Calculated properties

## Cs<sub>4</sub>KCuBi<sub>2</sub> (R-3m, rhombohedral)
r2SCAN results
mean electron mass: 0.19 electron masses

## RbNaS (P4/nmm), (100) surface, 11.6 Å film
WC results
electron affinity: 1.8 eV

## Hf<sub>2</sub>NbWC<sub>4</sub> (P-1, triclinic), Mo incorporated on the Nb sublattice, 1 in 4
BEEF-vdW results
density of states within about 0.4 eV of the Fermi level: 0.301 states/eV per atom

## LuAlSi (Cmcm, orthorhombic), neutral vacancy on the Si sublattice, 36-atom cell, from the pure elements
PET-OMAD-S (machine-learned potential) results
defect formation energy: 1.3 eV

## SrIrRh2In4 (C2/m)
r2SCAN+SOC results
density of states within about 0.4 eV of the Fermi level: 0.488 states/eV per atom

## Ta3Mo5 (P4/mmm), neutral Ta-on-Mo antisite (next to 8 Mo), 32-atom cell
HSE06 results
density of states within about 0.4 eV of the Fermi level: 0.500 states/eV per atom

## Cr<sub>2</sub>CoB<sub>2</sub>(101) surface (P4/mbm, tetragonal), 7.8 Å film
SevenNet-l3i5 (machine-learned potential) results
surface energy: 3.8 J/m²

## AuAg<sub>12</sub>In<sub>2</sub>Sn (P4mm, tetragonal), neutral interstitial Au, 32-atom cell, from the pure elements
vdW-DF results
remark: doubtful: it includes the strain energy of another functional's geometry
defect formation energy: 4.3 eV